Simulation summary

fluorinated bixbyite In<sub>2</sub>O<sub>3</sub>(111), with 3.4 bridging F per nm², after replacing 1.1 O per nm² by 2 F each, 1.78 nm² slab cell / HSE06//r²SCAN+rVV10 / vacuum level shift relative to the unmodified surface, referenced to the electrostatic potential deep in the slab: 0.02 eV
amorphous HfO<sub>2</sub> with 6.7 OH/nm² after adsorption of 3.3 HF/nm², 1.20 nm² slab cell / rev-vdW-DF2//r²SCAN+rVV10 (remark: a rebuilt layer, which a real surface needn't reach; one patch of a glass that a learned potential made) / vacuum level shift relative to the unmodified surface, referenced to the electrostatic potential deep in the slab: 0.47 eV
siloxane-bridged (0001) surface of α-quartz SiO<sub>2</sub>, initially bare, after substitution of 2 F for each of 4.9 O atoms per nm², 1.44 nm² slab cell / HSE06//r²SCAN+rVV10 (remark: a rebuilt layer, which a real surface needn't reach) / vacuum level shift relative to the unmodified surface, referenced to the electrostatic potential deep in the slab: 0.60 eV
β-Si<sub>3</sub>N<sub>4</sub>(10-10) slab with 6.8 HCl adsorbed per nm² of its initially bare face, 1.32 nm² slab cell / r²SCAN+rVV10 (remark: a rebuilt layer, which a real surface needn't reach) / vacuum level shift relative to the unmodified surface, referenced to the electrostatic potential deep in the slab: -0.44 eV
rearranged OH-terminated amorphous InGaZnO<sub>4</sub> after adsorption of 5.2 HF/nm², 1.16 nm² slab cell / RPBE//r²SCAN+rVV10 (remark: a rebuilt layer, which a real surface needn't reach; one patch of a glass that a learned potential made) / vacuum level shift relative to the unmodified surface, referenced to the electrostatic potential deep in the slab: 0.80 eV
initially clean AlN(10-10) with 2.2 adsorbed HCl molecules per nm², 0.93 nm² slab cell / HSE06//r²SCAN+rVV10 / vacuum level shift relative to the unmodified surface, referenced to the electrostatic potential deep in the slab: 1.05 eV
partially F-substituted Si(100)-(2×1):H (one H per dimer atom, 6.8 H nm⁻² exchanged for F), 1.18 nm² slab cell / HSE06//r²SCAN+rVV10 (remark: r2SCAN+rVV10 missed its lab check on level shifts) / vacuum level shift relative to the unmodified surface, referenced to the electrostatic potential deep in the slab: 1.73 eV
m-ZrO<sub>2</sub>(-111), clean before modification, with 0.8 O nm⁻² converted to 2 Br each, 1.33 nm² slab cell / r²SCAN+rVV10 / vacuum level shift relative to the unmodified surface, referenced to the electrostatic potential deep in the slab: 0.45 eV
surface of amorphous Al<sub>2</sub>O<sub>3</sub>, initially clean, on which O atoms at an areal density of 9.9 nm⁻² have each been replaced with 2 F, 1.11 nm² slab cell / rev-vdW-DF2//r²SCAN+rVV10 (remark: a rebuilt layer, which a real surface needn't reach; one patch of a glass that a learned potential made; the slab may be too thin) / vacuum level shift relative to the unmodified surface, referenced to the electrostatic potential deep in the slab: 1.69 eV
hydroxylated rutile SnO2(110), with 4.7 terminal OH and 4.7 bridging OH per nm², after replacing 4.7 OH per nm² by Cl, 1.29 nm² cell / rev-vdW-DF2//r²SCAN+rVV10 (remark: sensitive to the slab's thickness) / vacuum level shift relative to the unmodified surface, referenced to the electrostatic potential deep in the slab: 0.76 eV
anatase-phase TiO<sub>2</sub>(101) slab, bare at the start, after O → 2 Cl replacement at 5.2 O sites per nm², 1.16 nm² slab cell / RPBE//r²SCAN+rVV10 / vacuum level shift relative to the unmodified surface, referenced to the electrostatic potential deep in the slab: 1.43 eV
reconstructed clean β-Ga<sub>2</sub>O<sub>3</sub>(010) surface after adsorption of 5.1 HF molecules per nm², 1.37 nm² slab cell / r²SCAN+rVV10 (remark: a rebuilt layer, which a real surface needn't reach) / vacuum level shift relative to the unmodified surface, referenced to the electrostatic potential deep in the slab: -0.09 eV